First-principles data

## NaFe(SO4)F (space group C2/c)
r2SCAN+U results
electrons per atom (filled shells, F 2p): 5.7
band centre from the valence band top (filled shells, F 2p): -5.34 eV

## Li2SnCl6 (space group P-31m, no. 162)
r2SCAN+rVV10 shifted to the HSE06 gap results
refractive index at long wavelengths: 1.79
electronic permittivity: 3.21
refractive index at 589 nm: 1.82
birefringence at long wavelengths: 0.030
birefringence at 589 nm: 0.033
Abbe number: 34

## K4SnTe2Se2 (space group Pnma, no. 62)
r2SCAN+rVV10 results
electrons per atom (filled shells, K 3p): 6.0
band centre from the valence band top (filled shells, K 3p): -13.39 eV
electrons per atom (filled shells, Sn 5s): 1.3
band centre from the valence band top (filled shells, Sn 5s): -7.39 eV
electrons per atom (filled shells, Sn 5p): 2.3
electrons per atom (filled shells, Te 5s): 1.8

## Li6CaCeO6 (space group P-31c, no. 163)
HSE06 results
calculated least direct gap: 4.52 eV
calculated band gap with spin-orbit coupling: 4.45 eV